Ge6S3SeTe2 (space group P1), neutral vacancy on the S sublattice (5-fold site), 24-atom cell, from the pure elements by MS0 (remark: doubtful: it includes the strain energy of another functional's geometry) → formation energy E_f 1.82 eV
Pt3Cu (space group C2/m), neutral Pt vacancy (next to 12 Pt), 36-atom cell, Pt-rich by r2SCAN+D3(BJ) → formation energy E_f 0.98 eV
Sc4AgZnGa2 (space group R-3m), neutral Sc vacancy (8-fold site), 32-atom cell, from the pure elements by MACE-MPA-0 (machine-learned potential) → formation energy E_f 1.87 eV
YSc2InN4 (space group Pmmm), neutral native N interstitial, 32-atom cell, from the pure elements by r2SCAN meta-GGA → formation energy E_f 2.35 eV
MgScZr (space group P4/nmm), neutral O interstitial, 24-atom cell, from the pure elements by SCAN (remark: doubtful: it includes the strain energy of another functional's geometry) → formation energy E_f -6.03 eV
Fe2AlSi (space group Pm-3m), neutral Fe-on-Al antisite (8-fold site), 32-atom cell, from the pure elements by r2SCAN+rVV10 → formation energy E_f 0.40 eV
Zr4AlGe7 (space group C2), neutral vacancy on the Al sublattice, 48-atom cell, from the pure elements by r2SCAN meta-GGA → formation energy E_f 1.80 eV
La2PdCu3 (space group Fmmm), neutral Pd vacancy, 36-atom cell, from the pure elements by HSE06 hybrid DFT (remark: doubtful: it includes the strain energy of another functional's geometry) → formation energy E_f 2.09 eV
YRu2GeP (space group I4mm), neutral vacancy on the Ru sublattice, 25-atom cell, from the pure elements by HSE06 hybrid DFT (remark: doubtful: it includes the strain energy of another functional's geometry) → formation energy E_f 2.32 eV
AlPSiS, neutral S-on-P antisite in a sheet, 48-atom cell, from the pure elements by HSE06 hybrid DFT (remark: doubtful: it includes the strain energy of another functional's geometry) → formation energy E_f 0.74 eV
CrPd14Te (space group P4/mmm), neutral vacancy on the Pd sublattice (site 1 of 5), 32-atom cell, from the pure elements by DFT (PBEsol) → formation energy E_f 1.52 eV
ordered Ta0.125Nb0.875P (space group Cmm2), neutral vacancy on the Nb sublattice (site 1 of 4), 32-atom cell, from the pure elements by PET-OMat-S (machine-learned potential) → formation energy E_f 3.79 eV
MgTe (magnesium telluride) (space group R-3m), neutral vacancy on the Te sublattice, 28-atom cell, Mg-rich by SevenNet-0 (machine-learned potential) (remark: doubtful: it includes the strain energy of another functional's geometry) → formation energy E_f 1.15 eV
La4SbP2Se (space group P2/m), neutral native P interstitial, 32-atom cell, from the pure elements by PET-OMAD-S (machine-learned potential) → formation energy E_f 0.32 eV
NbRhP (space group Pnma), neutral O interstitial, 24-atom cell, from the pure elements by HSE06 hybrid DFT (remark: doubtful: it includes the strain energy of another functional's geometry) → formation energy E_f -0.08 eV
SrAu6Ga2 (space group C2/m), neutral Au-on-Sr antisite, 36-atom cell, from the pure elements by PET-OMat-S (machine-learned potential) → formation energy E_f 3.55 eV
PbBi2Po4 (space group R-3m), neutral native Bi interstitial, 28-atom cell, from the pure elements by rVV10 → formation energy E_f 1.65 eV
ordered PbS0.5Se0.25Te0.25 (space group P-1), neutral vacancy on the Pb sublattice (next to 3 S and 3 Se), 32-atom cell, from the pure elements by DFT (PBEsol) → formation energy E_f 2.23 eV
Ba4SbTe2Br (space group I4/mmm), neutral Sb-on-Te antisite, 40-atom cell, from the pure elements by AM05 (remark: doubtful: it includes the strain energy of another functional's geometry) → formation energy E_f 2.16 eV
Y5AgCu2 (space group I4/mcm), neutral vacancy on the Cu sublattice, 32-atom cell, from the pure elements by DFT (PBEsol) → formation energy E_f 1.02 eV
YC2 (yttrium dicarbide) (space group C2/m), neutral vacancy on the C sublattice (next to 1 C), 24-atom cell, Y-rich by HSE06 hybrid DFT (remark: doubtful: it includes the strain energy of another functional's geometry) → formation energy E_f 0.46 eV
Ti2PtAl3 (space group Imma), neutral O interstitial, 24-atom cell, from the pure elements by r2SCAN meta-GGA → formation energy E_f -2.52 eV
ordered Mg0.875Zn0.125 (space group P-6m2), neutral Zn-on-Mg antisite (site 1 of 3), 48-atom cell, Zn-rich by rVV10 (remark: doubtful: it includes the strain energy of another functional's geometry) → formation energy E_f -0.07 eV
HgZn2S3 (space group Pmm2), neutral vacancy on the S sublattice (site 3 of 4), 48-atom cell, from the pure elements by r2SCAN meta-GGA → formation energy E_f 1.91 eV
CoAu3Al6 (space group P3m1), neutral vacancy on the Au sublattice (next to 8 Al and 3 Au), 40-atom cell, from the pure elements by OFR2 (remark: doubtful: it includes the strain energy of another functional's geometry) → formation energy E_f 1.32 eV
ScHf2NbO8 (space group I-4), neutral Sc-on-Hf antisite (8-fold site), 24-atom cell, from the pure elements by r2SCAN meta-GGA (remark: doubtful) → formation energy E_f 2.95 eV
La2YRh4Sb3 (space group P-4m2), neutral vacancy on the Rh sublattice (site 2 of 3), 30-atom cell, from the pure elements by DFT (PBEsol) → formation energy E_f 0.92 eV
monoclinic V6C5 (space group C2/m), neutral vacancy on the vanadium sublattice (site 2 of 2), 33-atom cell, V-rich by r2SCAN meta-GGA → formation energy E_f 4.36 eV
MgZn2Se2Te (space group P3m1), neutral vacancy on the Se sublattice (site 2 of 4), 48-atom cell, from the pure elements by PET-OMat-S (machine-learned potential) → formation energy E_f 3.48 eV
TaMo15 (space group Pm-3m), neutral Mo vacancy (site 2 of 4), 32-atom cell, Ta-rich by vdW-DF3-opt1 (remark: doubtful: it includes the strain energy of another functional's geometry) → formation energy E_f 3.15 eV
Pt5PbSi (space group P4/mmm), neutral Pt vacancy (11-fold site), 28-atom cell, from the pure elements by TM (remark: doubtful: it includes the strain energy of another functional's geometry) → formation energy E_f 1.59 eV
Hf3ZrCN3 (space group Pm-3m), neutral O interstitial, 32-atom cell, from the pure elements by MACE-MPA-0 (machine-learned potential) → formation energy E_f -0.21 eV